First-principles data

[ωB97M-V/SMD//B3LYP-D4 with no outer waters and a literature proton hydration energy] aqueous half-reaction [MoOF3(HF)(H2O)] + e⁻ ⇌ [MoF4(OH)(H2O)]⁻ (remark: this method missed its lab check; the method's mean absolute error on like measurements is 0.49 V): standard electrode potential relative to the standard hydrogen electrode (SHE) = 0.43 V
[ωB97X-D3(BJ)] product complex of the vapor-phase ligand redistribution Zn(C₂H₅)₂ + BH₃ → ZnH(C₂H₅) + BH₂CH₂CH₃, S = 0: d(Zn–C) for the bond broken by the reaction = 3.04 Å, Zn–C Mayer BO (bond cleaved in the reaction) = 0.00, d(B–H) for the bond broken by the reaction = 1.30 Å, B–H Mayer BO (bond cleaved in the reaction) = 0.60, d(Zn–H) for the bond formed by the reaction = 1.77 Å, Zn-H Mayer bond order (bond formed by the reaction) = 0.37
[r²SCAN] TiSi2 in Fddd, interstitial S, most stable site, S takes a site of Si and pushes that atom out, S next to 5 Ti and 4 Si, host Si displaced off the lattice sites, S taken from H2S with release of H2 (remark: not checked against measurements): energy of solution ΔE_sol (ZPE not included) = 2.45 eV, ZPE-corrected solution energy = 2.36 eV
[ωB97M-V//ωB97X-D3(BJ)] electron-induced dipolar dissociation of gaseous SnH₃(OH) into SnH₃⁺ and OH⁻ (remark: not checked against measurements): Eth (thermochemical, 0 K) = 9.68 eV
[DD-PBE0 on HSE06 geometries] 4H-silicon carbide, C vacancy next to an O-on-C substitution (VC–OC), 4H polytype, charge -1, spin 1/2, on the hexagonal site of C and the quasi-cubic site of C, about Cs symmetry, nucleus: C with 4 Si at 1.84 to 2.19 Å, 2.19 Å from the atom with the most spin, mean of 2 alike: A_iso(¹³C) = 64.8 MHz, axial component b of the carbon-13 hyperfine tensor (A∥ = a + 2b) = 4.53 MHz, Voronoi spin population of the atom = 0.063 electrons
[HSE06] single Cl-for-O substitution in an amorphous oxide with cation composition In:Ga:Zn = 1:3:6, fourfold O site in the pristine host with Ga at 1.83 Å and Zn at 1.94, 1.94 and 2.40 Å, EF = EC, ½Cl₂ and ½O₂ as references (remark: a learned potential made the glass; not checked against measurements; one site in one model; includes a lasting rearrangement of the glass): formation energy in charge state -1 = 3.75 eV
[r2SCAN on HSE06 geometries] IGZO in P2/m, Ga vacancy next to a Sn-on-Ga substitution (VGa–SnGa), Ga and Zn ordered in rows, charge -1, spin 1/2, about C1 symmetry, nucleus: Ga with 5 O at 1.85 to 2.21 Å, 1.88 Å from the atom with the most spin (remark: this charge is never the stable one; the isotropic part lacks core polarization; in a test radical the isotropic part was over 25% off the all-electron value): gallium-69 contact hyperfine constant = -86.7 MHz, anisotropic part (A∥ − a_iso)/2 of the ⁶⁹Ga hyperfine interaction = -0.93 MHz
[r2SCAN on HSE06 geometries] diamond cubic silicon in Fd3̄m, substitutional In impurity next to a substitutional In impurity (InSi–InSi), defect charge -1, electron spin 1/2, symmetry close to trigonal D3d: sum of In atomic spin populations = 0.48 electrons, sum of Si atomic spin populations = 0.52 electrons
[transition-state theory on rev-vdW-DF2//r2SCAN+rVV10] a-Al₂O₃ with a surface OH coverage of 7.2 per nm², trimethylaluminium adsorbed on a full inhibitor layer of (dimethylamino)trimethylsilane (bound by SiMe3(NMe2) + H* → SiC3H9* + C2H7N; 2.7 per nm²), less one molecule per cell,, surface cell area 1.11 nm² (remark: not checked against measurements; one patch of a glass that a learned potential made; the slab has a lower form; with estimated vibrations): Arrhenius parameter Ea of molecular desorption at 250 °C = 1.55 eV, log10 of the first-order rate constant for molecular desorption in s⁻¹ at 150 °C = 0.6, log10 of the first-order rate constant for molecular desorption in s⁻¹ at 250 °C = 4.1, log10 of the first-order rate constant for molecular desorption in s⁻¹ at 350 °C = 6.5
[PBEsol (partly with r2SCAN force constants) + T-matrix and Boltzmann transport] wurtzite aluminum nitride in P6₃mc, Si-on-N substitution (SiN), q = -1, defect density 1×10²⁰ cm⁻³, without phonon-carrier scattering, orientational average (remark: the same calculation in r2SCAN missed its lab check on dopants that give free carriers; the defect's scattering is probably a little low; the change in the bonds probably reaches beyond the atoms calculated): relative lowering of the 300 K lattice thermal conductivity = 61 %, excess thermal resistivity at 300 K = 4.9 m K/kW
[LAK + Landauer transport] C54 TiSi2(001) / 4 atomic planes of bcc W(110) / C54 TiSi2(001) junction, stack order bottom-up, domain matching of 4:11:4 surface cells, strains within 2.2%, in-plane rotations of close-packed directions of 13° and 13° across successive interfaces, axis convention a < b < c (remark: the same calculation in r2SCAN missed its lab check on sharp joins of pure metals; an idealized interface): specific resistance = 2.96 fΩ m², average electron reflection coefficient = 61.2 %, Landauer conductance per unit area = 0.2069 ×10¹⁵ S/m²
[harmonic transition-state theory on rev-vdW-DF2] reaction Ru(C6H6)* → Ru(cyclo[CCHCHCHCHCH])* + H* on Ru(10-11) (remark: this method missed its lab check on barriers): 200 °C forward rate constant, log10(k/s⁻¹) = 6.0, 300 °C forward rate constant, log10(k/s⁻¹) = 7.3, 400 °C forward rate constant, log10(k/s⁻¹) = 8.2, log10 of the reverse rate constant in s⁻¹ at 300 °C, per site at unit coverages = 4.3
[r2SCAN with HSE06 band edges] beta-silicon nitride in P6₃/m, Sn-on-Si substitution (SnSi), under the most favourable growth conditions for the dopant, Δμ_Sn = 0 eV and Δμ_Si = -1.6 eV relative to the elemental phases (remark: not converged with the cell's size; an unsure finite-size correction; not checked against measurements): defect formation energy of the -3 charge state for EF at the valence band edge = 17.78 eV, defect formation energy of the -4 charge state for EF at the valence band edge = 23.21 eV
[r²SCAN] additional Cl atom in a-Ta₃₆Si₁₄N₅₀, in one cell, at the highest saddle of the easiest endless path, with nearby atoms Ta 2.25, N 2.30, Ta 2.31, Ta 2.45, N 2.53, Ta 2.79 Å away, without zero-point energy (remark: not checked against measurements; for H in metallic glasses such barriers are mostly above the measured ones; a learned potential made the glass): permeation activation energy EP per atom with respect to Cl₂ gas = 3.74 eV
[B2GP-PLYP-D3(BJ)//ωB97X-D3(BJ)] gas-phase dissociative ionization e⁻ + Hf(NMe2)3(OMe) → Hf(NMe2)3 + OCH3⁺ (rearranged) + 2 e⁻ (remark: not checked against measurements): Eth (thermochemical, 0 K) = 12.53 eV
[RPBE on rescaled r2SCAN geometries (VASP)] elemental silver in Fm3̄m, substitutional Hf on the Ag site at the (111) intrinsic stacking fault, bulk site taken as the zero of energy (remark: not checked against measurements): relative energy of the site with local hexagonal stacking at a distance of 1.2 Å from the middle of the fault = 0.021 eV, relative energy of the site with local cubic stacking at a distance of 3.6 Å from the middle of the fault = 0.004 eV